First-principles data

Ag3Co3SeS5 (Cm)
functional: DFT-PBEsol
remark: doubtful: the cell and its end members may not have kept one structure
enthalpy of mixing ΔH_mix from the R-3m end members AgCoS2 and AgCoSe2: 6.431 meV per atom